Calculated properties

## tetragonal AlMo2Ru (space group P4mm, #99), same cell size and shape as Mo2RuCu
DFT-r2SCAN results
mean nearest-neighbour distance: 2.581 Å
average distance from the Al site to its 14 nearest neighbors: 2.810 Å

## LiAgPtSn (space group F-43m)
DFT-PBEsol results
stiffness matrix element C44: 59.80 GPa
Poisson's ratio (Voigt–Reuss–Hill average): 0.419

## C40 CrSi2 (space group P6222), -3% biaxial strain in the (0001) plane, other dimensions held
BLYP results
theoretical minimum direct band gap: 0.614 eV
experiment: unstrained CrSi2 (P6222): smallest direct gap = 0.67 eV (optical absorption)

## hexagonal GaPtSc (space group P-62m, #189)
DFT-PBEsol results
volume per atom: 17 A^3/atom

## monoclinic Cs3In2RbTe4Tl2 (space group Pm, #6)
DFT-PBEsol results
formation energy from the elements: -0.6 eV per atom

## GeSe2 (space group R-3m)
HSE06+D3(BJ) results
remark: doubtful: it relaxed to a cell whose proportions differ from the given one's by over 8%
lowest optical-branch frequency at the BZ center (negative for an imaginary mode): 95.85 cm⁻¹

## orthorhombic antimony phosphate (space group Cmcm, #63)
PBEsol+D3 results
conduction-band effective mass: 0.54 m_e

## monoclinic BaBi2S5Sr (space group Cm, #8)
DFT-r2SCAN results
maximum phonon frequency at Γ (simulation cell): 277.7 cm⁻¹
enthalpy of mixing ΔH_mix from the C2/m end members Ba2Bi2S5 and Sr2Bi2S5: 3.288 meV atom⁻¹